Formula; Space group; Functional; Mean interband ε2 from 800 to 2500 nm
ScHf3N4; Pm-3m, no. 221; r2SCAN meta-GGA; 3.8
LaAgZnAl; F-43m; r2SCAN meta-GGA; 20
Sc6Rh2Sn; Immm, no. 71; r2SCAN meta-GGA; 38
Ag5Au4In; C2/m, no. 12; r2SCAN meta-GGA; 28
Fe2Pt3Zn; P4/mmm, no. 123; r2SCAN meta-GGA; 21
Pd5AuZn4; P4/mmm; r2SCAN meta-GGA; 20
Hf5In4Al; P4/mmm, no. 123; r2SCAN meta-GGA; 23
orthorhombic platinum monosilicide; Pnma, no. 62; r2SCAN meta-GGA; 13